We ran HSE06 on r2SCAN geometries on a Ga atom (bonded to 4 O; 3.35 Å from the defect) at an O vacancy holding one H (charge -1; as H on metal; the missing O was bonded to 2 In, 1 Ga and 1 Zn; nearest metals In at 1.3 Å, In at 2.1 Å, Ga at 2.3 Å, Zn at 2.7 Å and Ga at 3.4 Å) in amorphous phase of InGaZnO4 (3 K/ps quench) (remark: such values missed their lab check; a learned potential made the glass; metals trap two of the electrons, and in HSE06 such forms are almost never as stable as charge +1) and found that its quadrupole coupling C_Q of ⁷¹Ga is -22.2 MHz.

We ran DFT-r2SCAN on a Ga atom (bonded to 5 O; to 6 O without the defect; 2.48 Å from the defect) at an O vacancy (charge 0; the missing O was bonded to 1 In and 2 Ga; nearest metals In at 1.5 Å, Ga at 1.8 Å, Ga at 2.5 Å, Ga at 3.4 Å and Ga at 3.7 Å) in amorphous oxide of In and Ga in the atomic ratio 1:5 (remark: such values missed their lab check; a learned potential made the glass) and found that its quadrupole coupling C_Q of ⁷¹Ga is 21.2 MHz and its field-gradient asymmetry η is 0.29.

We ran HSE06 on r2SCAN geometries on a Ga atom (bonded to 4 O; 3.99 Å from the defect) at interstitial H (charge +1; as a hydroxyl; nearest metals Zn at 2.3 Å, Zn at 2.4 Å, Zn at 2.5 Å, Zn at 2.8 Å and Zn at 3.2 Å) in amorphous oxide of Ga and Zn in the atomic ratio 1:1 (remark: such values missed their lab check; a learned potential made the glass) and found that its quadrupole coupling C_Q of ⁷¹Ga is -21.3 MHz.

When a Ga atom (neighbours O at 1.86, 1.91 and 1.97 Å; H at 1.54 Å; nearest metal In at 3.15 Å; 1.54 Å from the defect) at interstitial H (charge -1; as H on metal; nearest metals Ga at 1.5 Å, Ga at 3.0 Å, In at 3.0 Å, Ga at 3.1 Å and Ga at 3.2 Å) in amorphous oxide of In and Ga in the atomic ratio 3:1 is calculated with DFT-r2SCAN (remark: such values missed their lab check; a learned potential made the glass; usually not the lowest form at this charge), the quadrupole coupling C_Q of ⁷¹Ga is 29.9 MHz and the field-gradient asymmetry η is 0.83.

When a Ga atom (bonded to 4 O; 3.91 Å from the defect) at interstitial H (charge -1; as H on metal; nearest metals Zn at 1.7 Å, Zn at 1.7 Å, Zn at 2.4 Å, Zn at 3.1 Å and In at 3.1 Å) in amorphous indium gallium zinc oxide with an atomic ratio of In:Ga:Zn = 1:3:2 is calculated with HSE06 on r2SCAN geometries (remark: such values missed their lab check; a learned potential made the glass; usually not the lowest form at this charge), the quadrupole coupling C_Q of ⁷¹Ga is 16.5 MHz.

When a Ga atom (bonded to 5 O at 1.85 to 2.12 Å) in amorphous indium gallium zinc oxide with an atomic ratio of In:Ga:Zn = 1:4:1 (quenched structure 2, no defects) is calculated with r2SCAN with semicore states (remark: such values missed their lab check; a learned potential made the glass), the quadrupole coupling C_Q of ⁷¹Ga is 11.8 MHz.

We ran DFT-r2SCAN on a Ga atom (bonded to 4 O; 2.32 Å from the defect) at interstitial H (charge +1; as a hydroxyl; nearest metals Ga at 2.2 Å, Ga at 2.3 Å, Ga at 2.6 Å, Ga at 2.9 Å and Ga at 2.9 Å) in Ga2O3 in the amorphous state (remark: such values missed their lab check; a learned potential made the glass; includes a lasting rearrangement of the glass) and found that its quadrupole coupling C_Q of ⁷¹Ga is -21.7 MHz and its field-gradient asymmetry η is 0.52.

We ran DFT-r2SCAN on a Ga atom (bonded to 4 O; 3.66 Å from the defect) at interstitial H (charge +1; as a hydroxyl; nearest metals Zn at 2.3 Å, In at 2.6 Å, In at 2.7 Å, In at 2.7 Å and Zn at 3.0 Å) in amorphous In-Ga-Zn oxide (In:Ga:Zn = 5:1:3) (remark: such values missed their lab check; a learned potential made the glass) and found that its quadrupole coupling C_Q of ⁷¹Ga is 21.4 MHz and its field-gradient asymmetry η is 0.73.

When a Ga atom (bonded to 5 O; 3.80 Å from the defect) at interstitial H (charge -1; as H on metal; nearest metals In at 1.8 Å, Ga at 2.1 Å, In at 2.3 Å, Ga at 3.3 Å and In at 3.4 Å) in amorphous oxide of In and Ga in the atomic ratio 1:1 is calculated with LAK on r2SCAN geometries (remark: such values missed their lab check; a learned potential made the glass; usually not the lowest form at this charge), the quadrupole coupling C_Q of ⁷¹Ga is 11.3 MHz.

We ran DFT-r2SCAN on a Ga atom (bonded to 5 O; 3.46 Å from the defect) at interstitial H (charge -1; as a hydroxyl; nearest metals Ga at 2.3 Å, Zn at 2.8 Å, Ga at 3.0 Å, Ga at 3.1 Å and Ga at 3.1 Å) in amorphous oxide of Ga and Zn in the atomic ratio 5:1 (remark: such values missed their lab check; a learned potential made the glass; metals trap two of the electrons, and in HSE06 such forms are almost never as stable as charge +1) and found that its quadrupole coupling C_Q of ⁷¹Ga is 13.2 MHz and its field-gradient asymmetry η is 0.39.

We ran LAK on r2SCAN geometries on a Ga atom (bonded to 4 O at 1.80 to 1.92 Å) in amorphous In-Ga-Zn oxide (In:Ga:Zn = 1:3:6) (defect-free, quenched sample 3) (remark: such values missed their lab check; a learned potential made the glass) and found that its quadrupole coupling C_Q of ⁷¹Ga is -18.8 MHz.

When a Ga atom (bonded to 4 O at 1.83 to 1.90 Å) in amorphous indium gallium zinc oxide with an atomic ratio of In:Ga:Zn = 1:1:2 (quenched structure 1, no defects) is calculated with LAK on r2SCAN geometries (remark: such values missed their lab check; a learned potential made the glass; the sign means little, as η is near 1), the quadrupole coupling C_Q of ⁷¹Ga is 15.7 MHz.

When a Ga atom (bonded to 4 O; to 5 O without the defect; 2.50 Å from the defect) at an O vacancy holding one H (charge +1; as H on metal; the missing O was bonded to 1 In, 2 Ga and 1 Zn; nearest metals Ga at 1.8 Å, In at 2.0 Å, Ga at 2.5 Å, Zn at 2.6 Å and Ga at 3.7 Å) in amorphous indium gallium zinc oxide with an atomic ratio of In:Ga:Zn = 1:2:1 is calculated with LAK on r2SCAN geometries (remark: such values missed their lab check; a learned potential made the glass), the quadrupole coupling C_Q of ⁷¹Ga is -24.1 MHz.

We ran HSE06 on r2SCAN geometries on a Ga atom (bonded to 5 O; to 4 O without the defect; 2.31 Å from the defect) at interstitial H (charge +1; as a hydroxyl; nearest metals Ga at 2.3 Å, Zn at 2.5 Å, Zn at 2.9 Å, In at 3.0 Å and In at 3.1 Å) in amorphous indium gallium zinc oxide with an atomic ratio of In:Ga:Zn = 2:2:1 (remark: such values missed their lab check; a learned potential made the glass) and found that its quadrupole coupling C_Q of ⁷¹Ga is -7.9 MHz.

We ran LAK on r2SCAN geometries on a Ga atom (bonded to 4 O; 3.59 Å from the defect) at interstitial H (charge -1; as H on metal; nearest metals Ga at 1.6 Å, In at 2.2 Å, Ga at 3.0 Å, Zn at 3.0 Å and Ga at 3.3 Å) in amorphous indium gallium zinc oxide with an atomic ratio of In:Ga:Zn = 2:3:1 (remark: such values missed their lab check; a learned potential made the glass; usually not the lowest form at this charge; includes a lasting rearrangement of the glass) and found that its quadrupole coupling C_Q of ⁷¹Ga is -7.6 MHz.

We ran r2SCAN with semicore states on a Ga atom (bonded to 4 O at 1.85 to 1.87 Å) in amorphous indium gallium zinc oxide with an atomic ratio of In:Ga:Zn = 4:2:3 (quenched structure 4, no defects) (remark: such values missed their lab check; a learned potential made the glass) and found that its quadrupole coupling C_Q of ⁷¹Ga is 43.7 MHz.

We ran LAK on r2SCAN geometries on a Ga atom (bonded to 4 O; 3.84 Å from the defect) at an O vacancy (charge 0; the missing O was bonded to 3 In; nearest metals In at 1.4 Å, In at 2.1 Å, In at 2.2 Å, In at 3.2 Å and In at 3.6 Å) in amorphous indium gallium zinc oxide with an atomic ratio of In:Ga:Zn = 10:1:1 (remark: such values missed their lab check; a learned potential made the glass) and found that its quadrupole coupling C_Q of ⁷¹Ga is -10.6 MHz.

When a Ga atom (with a share of the trapped electrons; neighbours O at 1.82, 1.89 and 2.00 Å; nearest metal Zn at 2.39 Å; 3.39 Å from the defect) at interstitial H (charge -1; as a hydroxyl; nearest metals Ga at 2.4 Å, Zn at 2.5 Å, Zn at 2.5 Å, Zn at 2.6 Å and Zn at 3.0 Å) in amorphous oxide of Ga and Zn in the atomic ratio 1:5 is calculated with DFT-r2SCAN (remark: such values missed their lab check; a learned potential made the glass; it may ionize in a larger cell; metals trap two of the electrons, and in HSE06 such forms are almost never as stable as charge +1; includes a lasting rearrangement of the glass; the sign means little, as η is near 1), the quadrupole coupling C_Q of ⁷¹Ga is 26.2 MHz and the field-gradient asymmetry η is 0.86.

When a Ga atom (bonded to 4 O; 3.76 Å from the defect) at an O vacancy holding one H (charge -1; as H on metal; the missing O was bonded to 2 Ga and 1 Zn; nearest metals Ga at 1.3 Å, Ga at 2.0 Å, Zn at 2.1 Å, Ga at 3.1 Å and Ga at 3.3 Å) in amorphous oxide of Ga and Zn in the atomic ratio 2:1 is calculated with HSE06 on r2SCAN geometries (remark: such values missed their lab check; a learned potential made the glass; metals trap two of the electrons, and in HSE06 such forms are almost never as stable as charge +1), the quadrupole coupling C_Q of ⁷¹Ga is 22.7 MHz.